Calculated properties

- amorphous HfO<sub>2</sub> surface with 6.7 F atoms per nm², reaction [C4H9S]* + MoO2Cl2 → Cl* + [C4H9S]MoO2Cl at a full inhibitor layer of butanethiol (bound by BuSH + F* → C4H9S* + HF; 4.2 per nm²), less one molecule per cell,, 10 Pa gas pressure, 1.19 nm² cell: transition-state theory on HSE06-D3(BJ)//r2SCAN+rVV10 (remark: not checked against measurements; one patch of a glass that a learned potential made; other bonds change too; the slab has a lower form; with estimated vibrations) −k<sub>B</sub> d ln k<sub>des</sub>/d(1/T) of the gaseous product at 400 °C 1.30 eV, lg(k<sub>des</sub>/s⁻¹) for gaseous product desorption, T = 400 °C 9.8